When a film of crystalline V3Ti on ZrO2, interfacial oxygen 2 nm⁻² is calculated with r2SCAN (remark: a learned potential made the glass; this method failed its lab check), the WF_eff is 3.857 eV.

When CuInSe2 (101)/CuAlSe2 (101), coincidence cell 3 is calculated with r2SCAN+rVV10, the W_sep is 0.54 J m⁻², the shortest interfacial contact distance is 2.38 Å and the dipole-induced energy shift at the interface is -0.30 eV.